Computed values

crystal  case  functional  remark  quadrupole coupling eQVzz/h of ⁶⁹Ga [MHz]  net spin on the atom (in its Voronoi cell) [electrons]
alpha-GaN  nearest-neighbor P_N–B_Ga pair, charge +1, spin 1/2, about Cs symmetry, nucleus: Ga with 3 N at 1.92 to 1.93 Å and 1 P at 2.26 Å, 2.26 Å from the atom with the most spin  DD-PBE0 on HSE06 geometries  this charge is never the stable one  12.6  0.008